We ran r2SCAN on HSE06 geometries on the ($\mathrm{La_{Hf}}$ + $\mathrm{Y_{Hf}}$) complex in baddeleyite-type HfO$_2$ (charge -1, spin 1/2, about C1 symmetry, nucleus: Hf with 7 O at 2.03 to 2.30 Å, 4.0 Å from the atom with the most spin) (remark: this charge is never the stable one) and found that its ∫(ρ↑ − ρ↓) dV over the atom's Voronoi cell is 0.005 electrons.
We ran DD-PBE0 on HSE06 geometries on the ($\mathrm{Ge_{Si}}$ + $\mathrm{Se_{Si}}$) complex in c-Si (charge +1, spin 1/2, about C3v symmetry, nucleus: Si with 4 Si at 2.35 to 2.36 Å, 3.67 Å from the atom with the most spin, mean of 3 alike) (remark: probably depends on the cell's size) and found that its ∫(ρ↑ − ρ↓) dV over the atom's Voronoi cell is 0.011 electrons.
When a pair made of vanadium at the Si position and a vacancy on the C sublattice in 4H-SiC (P6$_3$mc) (4H polytype, charge 0, spin 1/2, on the hexagonal site of C and the hexagonal site of Si, about Cs symmetry, nucleus: Si with 3 C at 1.86 to 1.90 Å, 2.79 Å from the atom with the most spin, mean of 2 alike) is calculated with DD-PBE0 on HSE06 geometries, the ∫(ρ↑ − ρ↓) dV over the atom's Voronoi cell is 0.013 electrons.